DFT results

According to DFT-r2SCAN, an H atom (of a hydroxyl; nearest O at 1.021 and 1.56 Å; its O has Ga at 1.90 Å (which has 4 O), Ga at 1.97 Å (6 O)) at interstitial H (charge -1; as a hydroxyl; nearest metals Ga at 2.4 Å, Ga at 2.5 Å, Zn at 2.5 Å, Zn at 2.7 Å and In at 2.9 Å) in amorphous InGaZnO4 of low density (5.53 g/cm³) (remark: such values missed their lab check, which had only other elements; a learned potential made the glass; metals trap two of the electrons, and in HSE06 such forms are almost never as stable as charge +1; includes a lasting rearrangement of the glass) has a C_Q (e²qQ/h) of ²H of 0.149 MHz and an asymmetry parameter of the nuclear quadrupole interaction of 0.18.
According to rev-vdW-DF2//r2SCAN+rVV10, the reaction O-[C5H13O2Si]* + Hf(NEtMe)4 → O-Hf(NEtMe)3* + [C5H13O2Si]NEtMe (Hf(NEtMe)4 = tetrakis(ethylmethylamido)hafnium) at a full inhibitor layer of trimethoxy(propyl)silane (bound by Si(nPr)(OMe)3 + H* → SiC5H13O2* + CH4O; 2.8 per nm²), less one molecule per cell, on a-SiO2 with an OH site density of 4.1 sites/nm² (lateral cell area: 1.45 nm²) (remark: not checked against measurements; one patch of a glass that a learned potential made; the slab has a lower form) has a ΔE_TS (vs. separated reactants) of 1.36 eV, a ΔE_r for forming the adsorbed products from the non-interacting reactants of 0.80 eV and a reaction energy to the fully separated products, referenced to the separated reactants of -0.41 eV.
At the transition-state theory on PBE0-D3(BJ) level, the gas-phase reaction TiCp(NMe2)3 + H2 → TiH(NMe2)3 + CpH (remark: not checked against measurements) shows a log10(k_obs/s⁻¹) under pseudo-first-order conditions, 100 Pa co-reactant, 200 °C of -15.4, a log10(k_obs/s⁻¹) under pseudo-first-order conditions, 100 Pa co-reactant, 300 °C of -12.0 and a log10(k_obs/s⁻¹) under pseudo-first-order conditions, 100 Pa co-reactant, 400 °C of -9.6.
According to optB88-vdW//r2SCAN+rVV10, butylamine adsorbed on clean tungsten (110) surface (lateral cell area: 1.13 nm²) (remark: not checked against measurements) has an E_ads of the molecule (negative = bound) of -1.64 eV.
At the scalar-relativistic MP2 level, a pair of neutral Rh and Pt atoms in vacuum (lowest electronic state found, relative to the separated-atom limit) (remark: not checked against measurements) shows an interaction energy at a separation of 0.4 Å of 7901.4 eV and an interaction energy at a separation of 1 Å of 254.0 eV.
According to r2SCAN+rVV10, initially bare monoclinic HfO2(-111), after adsorbing 1.5 HBr per nm² (1.31 nm² cell) has a vacuum-level shift ΔE_vac from the unmodified surface, with the slab-interior potential as reference of 0.18 eV.
At the DFT-HSE06 level, the fluorine–arsenic complex (F_{O}–As_{Ge}) in rutile GeO2 (P4_2/mnm, #136) (most favourable atomic arrangement for each defect charge) (remark: the pair may not be bound; not checked against measurements) shows a relaxation volume (charge state +2, electron reservoir at the VBM) of 2.8 Å³, a relaxation volume (charge state +2, electron reservoir at the CBM) of 19.7 Å³, a ∂E^f/∂ε_biax, (001) plane, tensile ε > 0, q = +2, E_F = VBM of -90 meV/% and a slope of defect formation energy vs. tensile strain, uniaxial stress along [100], charge +2, Fermi level at the valence band edge of -25 meV/%.
According to rev-vdW-DF2, gaseous Sn(C9H16NS2)2(C4H9)2 (C9H16NS2 has SMILES CCN(C(=S)[S-])C1CCCCC1, C4H9 has SMILES [CH2-]CCC) (from the crystal with space group P-1, 2 formula units per primitive cell, an ordered model of a disordered crystal) has a molecular dipole moment of 2.75 D, a Sn-S bond length (avg.) of 2.581 angstrom and a Sn-C bond length (avg.) of 2.188 angstrom.
At the LAK on r2SCAN geometries level, an O vacancy holding two H (charge +1; as one H on metal and a hydroxyl; the missing O was bonded to 3 Ga; nearest metals Ga at 2.0 Å, Ga at 2.2 Å, Ga at 2.6 Å, Ga at 2.7 Å and Ga at 2.9 Å) in Ga2O3 (amorphous) (remark: not checked against measurements; a learned potential made the glass; this form is never the stable one in HSE06) shows a standard deviation σ of the entire In, Ga and H hyperfine pattern in ESR of 118.2 mT, a root-mean-square width of the entire electron spin resonance spectrum arising from indium, gallium and hydrogen hyperfine interactions (neglecting the nucleus that broadens it most) of 9.2 mT and a spin-density participation ratio normalised to a cell of about 180 atoms of 0.026.
According to rev-vdW-DF2 with HSE06 band edges, molybdenum in an interstitial position (Mo_{i}) in rhombohedral InSe (chemical potentials referenced to the elemental phases) (remark: a lower state may be missing; not checked against measurements) has a defect formation energy with E_F halfway between the VBM and CBM of 3.51 eV and a most stable charge state with the Fermi level at midgap of 2 e.
At the HSE06-D3(BJ)//r2SCAN+rVV10 with a ωB97M-V cluster correction level, the etch step (*Si)SiBr3 + Br(g) → *Si• + SiBr4(g) (Br• breaking the last Si-Si back bond) on Si(111) terminated with one H per outermost Si atom (lateral cell area of 1.15 nm²) (remark: not checked against measurements; its electronic state is in doubt) shows a ΔE_des of the gaseous product of 0.54 eV.
At the HISS level, oxygen vacancy with incorporated nitrogen near the interface between amorphous HfO2 and the amorphous InGaZn4O7 beneath it (0.9 Å into the a-InGaZn4O7 from interface 2) (remark: one site in one model; a nearby site is lower; a lower state of another sort isn't counted; a lower structure may be missing; includes a wider rearrangement of the stack; not checked against measurements) shows a ΔE of the passivation reaction with N2 molecules as reference, E_F = midgap of a-InGaZn4O7 (ΔE < 0 exothermic) of -2.56 eV and a passivation reaction energy at the midgap Fermi level of amorphous InGaZn4O7, NH3 consumed and 3/2 H2 formed (negative if exothermic) of -1.33 eV.
According to DFT-r2SCAN, an In atom (bonded to 6 O; 3.87 Å from the defect) at an O vacancy holding two H (charge 0; as two H on metals; the missing O was bonded to 2 Ga and 1 Zn; nearest metals Ga at 1.9 Å, Zn at 1.9 Å, Ga at 2.2 Å, Ga at 2.8 Å and In at 3.6 Å) in amorphous In-Ga-Zn oxide (In:Ga:Zn = 2:1:1) (remark: not checked against measurements; a learned potential made the glass; includes a lasting rearrangement of the glass; with the core hole its sign may differ) has an initial-state ΔBE(In 1s) vs. the In mean in the defect-free film of -0.45 eV and an initial-state In 1s core-level binding energy shift relative to the same atom in the defect-free structure of 0.04 eV.
At the r2SCAN+rVV10 level, an unsupported 8-cation-layer ZrO2 (011) slab cleaved from the monoclinic P21/c phase (38 Å² surface cell, 3 HF added to each of the top and bottom faces) (remark: not checked against measurements) shows an average bond distance of surface fluorine coordinated by 1 cation of 1.98 angstrom, an average Bader charge q(F) at surface sites with 1 nearest-neighbour cation of -0.74 e, a mean cation–F bond length for 2-coordinate F at the surface of 2.14 angstrom, a mean QTAIM charge of surface F with 2 nearest-neighbour cations of -0.77 e, a mean cation–O bond length for 3-coordinate O at the surface of 2.09 angstrom and a mean QTAIM charge of surface O with 3 nearest-neighbour cations of -1.31 e.
At the PBE0-D3(BJ)//ωB97X-D3(BJ) level, the gas-phase dissociative electron attachment e⁻ + HtBu-amd → tBu-amd + H⁻ (parent molecule: N,N'-di-tert-butylacetamidine) (remark: not checked against measurements) shows a reaction threshold energy from thermochemistry at 0 K of 3.47 eV.
At the HSE06 (relaxed in HSE06) level, V_O in amorphous In-Zn-O (In:Zn = 2:1 at. ratio) (Fermi level at the conduction band edge, relative to ½O2) (remark: a learned potential made the glass; not checked against measurements) shows a site-to-site standard deviation of the formation energy in charge state +2 of 0.48 eV.
According to DFT-r2SCAN, an oxygen–beryllium divacancy (v_{O}–v_{Be}) in wurtzite BeO (P6_3mc, #186) (charge -2, atom: O with 3 Be at 1.54 to 1.55 Å, 1.8 Å from the defect) (remark: leaves out electrons in basins with no nucleus) has a ground-state Bader charge of O of -1.69 e and a defect-induced change in the Bader charge on oxygen of 0.03 e.
According to HSE06 ΔSCF on r2SCAN geometries, an O atom (neighbours In at 2.15 Å (which has 5 O), In at 2.16 Å (5 O), In at 2.30 Å (6 O), In at 2.33 Å (6 O); 1.95 Å from the defect) at an O vacancy (charge +2; the missing O was bonded to 4 In; nearest metals In at 2.0 Å, In at 2.2 Å, In at 2.3 Å, In at 3.0 Å and Ga at 3.2 Å) in amorphous oxide of In and Ga in the atomic ratio 3:1 (remark: not checked against measurements; a learned potential made the glass; without the cell's charged background, about 0.2 eV higher per unit of positive charge) has a ΔE_B(O 1s) with respect to the pristine-film O average of 0.34 eV.
At the transition-state theory on rev-vdW-DF2//r2SCAN+rVV10 level, the reaction SiCl4(g) + H* → SiCl3* + HCl(g) (exchange with a surface group; the two bonds swap partners) at a surface Ge atom on Ge(111) surface with H termination (1.25 nm² slab cell) (remark: not checked against measurements) shows a log10 of the reaction rate per free site in s⁻¹ from the gas at 1 Torr and 300 °C of -13.4, a log10 of the reaction rate per free site in s⁻¹ from the gas at 1 Torr and 400 °C of -11.0, a log10 of the reaction rate per free site in s⁻¹ from the gas at 1 Torr and 500 °C of -9.2, a log10 k_ads→TS (k in s⁻¹) at 300 °C of -4.2, a log10 k_ads→TS (k in s⁻¹) at 400 °C of -1.6 and a log10 k_ads→TS (k in s⁻¹) at 500 °C of 0.3.
At the ωB97X-D3(BJ) level, the reactant-complex minimum on the gas-phase potential energy surface for HfCl4 + SiF(OH)(OSiH3)2 → Hf(OSiF(OSiH3)2)Cl3 + HCl (singlet; second reactant: a molecular model of a silanol beside a fluoride; surface modeled: silica) shows a d(Hf–Cl) for the bond broken by the reaction of 2.37 angstrom, a Hf-Cl Mayer bond order (bond broken by the reaction) of 1.02, a d(H–O) for the bond broken by the reaction of 0.97 angstrom, a H-O Mayer bond order (bond broken by the reaction) of 0.89, a separation of the hafnium and oxygen atoms between which the reaction forms a bond of 2.31 angstrom and a MBO(Hf–O) for the bond formed during the reaction of 0.32.
According to r2SCAN on rescaled RPBE geometries, H trapped at a vacancy in Co (Fm-3m) (ferromagnetic, vacancies in equilibrium, under 1 bar of H2, if no compound forms) (remark: not checked against measurements; this functional tends to overestimate metals' moments) has a log₁₀ c_eq (dissolved H atoms per host atom, T = 100 °C) of -25.9, a log₁₀ c_eq (dissolved H atoms per host atom, T = 400 °C) of -15.4 and a log₁₀ c_eq (dissolved H atoms per host atom, T = 800 °C) of -10.5.
At the PBEsol ΔSCF on r2SCAN+rVV10 geometries level, an F atom (bonded to Mo; one of 2 alike) of intact adsorbed MoF6 on adsorbate-free Mo(110) (surface coverage 0.89 nm⁻²) (remark: not checked against measurements; at best metastable, as a reacted form is lower; a charge-transfer final state, so the main line may lie higher) shows a F 1s binding energy shift relative to F bonded to Mo in gas-phase MoF6 (work function of the adsorbate-free surface added) of -4.28 eV.
At the RPBE-D3//r2SCAN+rVV10 level, AlMe2Cl adsorbed on β-Si3N4(10-10) with 4.5 NH2 and 4.5 NH per nm² (undissociated, 0.76 molecules/nm²) (remark: not checked against measurements; counts from the monomer, though the vapour can be largely dimers) shows an adsorbate binding energy E_b (more negative = stronger binding) of -1.81 eV.
According to r2SCAN+rVV10, the reaction Si-N + H2 → Si-H + H-N of one molecule with one Si-N bond in amorphous SiBCN with 8% H (modelled as Si28B24N54C8H10) (at one 1.77 Å bond picked as typical, with the attacked Si bonded to 4 N, and the leaving N to 1 B and 2 Si at angles of 110° and 130° to the bond) (remark: the glass is a bond-switching model; this glass's gap and easiest reactions may be those of defects; the highest of 2 saddles; the attacked bond doesn't fully break) has a ΔZPE‡ relative to the separated gas molecule and glass host of 0.27 eV.